At the r2SCAN level, Ni5Nb (F-43m) shows an interband imaginary permittivity ε″ at 3 eV of 19 and an interband imaginary permittivity ε″ at 5 eV of 8.7.
According to r2SCAN, InCu5Sc12 (Immm) has a C44 of 46.4 GPa, a C55 of 38.3 GPa and a C66 of 39.5 GPa.
According to r2SCAN, LiNaO (P4/nmm) has an electron effective mass in the ab plane of 0.57 mₑ and an effective electron mass in the c direction of 0.48 mₑ.
At the r2SCAN+rVV10 level, Bi2Tl3Cl6F3 (P321) shows an atomic volume of 26.1 Å³/atom.
According to r2SCAN+U, CsAlVO(PO4)2·H2O (P21/c) has a n(H 1s) per atom summed over filled states of 0.3, a normalized first moment of the occupied H 1s projected density of states about the VBM of -8.44 eV, a n(P 3p) per atom summed over filled states of 1.1, a normalized first moment of the occupied P 3p projected density of states about the VBM of -6.86 eV, a n(O 2p) per atom summed over filled states of 5.0 and a normalized first moment of the occupied O 2p projected density of states about the VBM of -4.43 eV.
According to r2SCAN+rVV10, InYTeS (R3m) has a n(Te 5p) per atom summed over filled states of 4.5, a normalized first moment of the occupied Te 5p projected density of states about the VBM of -2.97 eV, a n(S 3p) per atom summed over filled states of 4.7 and a normalized first moment of the occupied S 3p projected density of states about the VBM of -3.45 eV.
At the r2SCAN level, PtNi3Co (P21/m) shows a computed electronic band gap of 0.00 eV.
According to r2SCAN+rVV10, Nb3CrTe6 (P6322) has an electronic density of states N(E_F) with SO coupling of 0.37 per eV per atom.
At the r2SCAN level, YSc2SiC (P4/mmm) shows an interband imaginary permittivity ε″ at 0.5 eV of 0.11, an interband imaginary permittivity ε″ at 0.75 eV of 3.2, an interband imaginary permittivity ε″ at 1 eV of 13, an interband imaginary permittivity ε″ at 1.25 eV of 18, an interband imaginary permittivity ε″ at 1.5 eV of 18 and an interband imaginary permittivity ε″ at 2 eV of 15.
According to r2SCAN, AlGa2SrGe (Imm2) has an ω_p of 4.98 eV, a root-mean-square Fermi velocity of 8.09 ×10⁵ m/s, an interconnect figure of merit ρλ of 17.6 ×10⁻¹⁶ Ω m², a minimum plasma frequency of 2.91 eV, a Drude plasma energy (maximum over directions) of 6.39 eV and a ρ × λ (best axis) of 11.5 ×10⁻¹⁶ Ω m².
According to r2SCAN, In5Sb (P-62m) has a reflectance (λ = 450 nm) of 88 %, a reflectance (λ = 550 nm) of 88 %, a reflectance (λ = 633 nm) of 88 % and a reflectance (λ = 650 nm) of 87 %.
At the HSE06 level, H6OF4 (P-1) shows a computed minimum direct band gap of 9.95 eV and a computed E_gap with SO coupling of 9.81 eV.
According to r2SCAN, AlZn2MgCa (I-4m2) has an electric field gradient V_zz at Al of -0.07 ×10²¹ V/m², an asymmetry parameter η of the Al EFG tensor of 0.00, an Al quadrupolar coupling magnitude of 0.242 MHz and a highest nuclear quadrupole resonance frequency of aluminum of 0.073 MHz.
At the r2SCAN level, Y2Pa2Se7 (Imm2) shows a net magnetic moment μ of 0.00 Bohr magnetons per atom.
According to r2SCAN+rVV10, HgPbTl2Cl4 (C2/m) has an average electron effective mass of 0.39 mₑ.
At the r2SCAN level, Al9Ir3Ca2 (C2/c) shows a Ca 3d PDOS at E_F (states/eV/Ca atom) of 0.41, an Ir 5d PDOS at E_F (states/eV/Ir atom) of 0.30 and an Al 3p PDOS at E_F (states/eV/Al atom) of 0.27.
At the r2SCAN level, FeCu2GeS4 (Pmn21) shows a Néel temperature of 21 K, a T_ord (mean field) of 31 K, a Curie–Weiss temperature of -41 K, a bandwidth of spin-wave excitations of 5.1 meV and a maximum magnon velocity of 3.4 km/s. Measurements on CuFe0.5Ge0.5S2 (alloy, briartite, I-42m) find a Néel temperature of 12.3 K (Mössbauer spectroscopy).
At the r2SCAN+rVV10 level, GaBiLu2S6 (P21/m) shows an electric field gradient V_zz at Bi of 17.7 ×10²¹ V/m², an asymmetry parameter η of the Bi EFG tensor of 0.99, a Bi quadrupolar coupling magnitude of 180 MHz, a highest nuclear quadrupole resonance frequency of bismuth of 27.5 MHz, an electric field gradient V_zz at Ga of 3.93 ×10²¹ V/m² and an asymmetry parameter η of the Ga EFG tensor of 0.78.
According to r2SCAN, RhMoTa2 (Fm-3m) has a formation energy from the elements of -0.34 eV per atom.
At the r2SCAN level, AgCu3La2 (Fmmm) shows an ω_p of 4.57 eV, a root-mean-square Fermi velocity of 5.44 ×10⁵ m/s, an interconnect figure of merit ρλ of 13.5 ×10⁻¹⁶ Ω m², a minimum plasma frequency of 3.80 eV, a Drude plasma energy (maximum over directions) of 4.98 eV and a ρ × λ (best axis) of 11.6 ×10⁻¹⁶ Ω m².
According to r2SCAN+rVV10, Sn4SbSe7 (Cm) has a mean atoms-in-molecules (AIM) basin volume for Sn of 21.9 Å³, a mean atoms-in-molecules (AIM) basin volume for Sb of 22.3 Å³ and a mean atoms-in-molecules (AIM) basin volume for Se of 30.5 Å³.
According to r2SCAN+rVV10, Ag2HgGeTe2S2 (Fmm2) has a n(Ge 4p) per atom summed over filled states of 2.3, a n(Te 5s) per atom summed over filled states of 1.8, an occupied Te 5s band centre relative to E_F of -11.58 eV, a n(Te 5p) per atom summed over filled states of 4.5, an occupied Te 5p band centre relative to E_F of -2.91 eV and a n(S 3p) per atom summed over filled states of 4.8.
According to r2SCAN+rVV10, MgGaAlTe3Se (P1) has an electric field gradient V_zz at Mg of -0.46 ×10²¹ V/m², an asymmetry parameter η of the Mg EFG tensor of 0.90, a Mg quadrupolar coupling magnitude of 2.21 MHz, a highest nuclear quadrupole resonance frequency of magnesium of 0.595 MHz, an electric field gradient V_zz at Ga of 0.84 ×10²¹ V/m² and an asymmetry parameter η of the Ga EFG tensor of 0.15.
At the r2SCAN+rVV10 level, C11H18N2O3S2 (P-1) shows an effective mass of holes at an angle of 13° to [110] of 14 mₑ.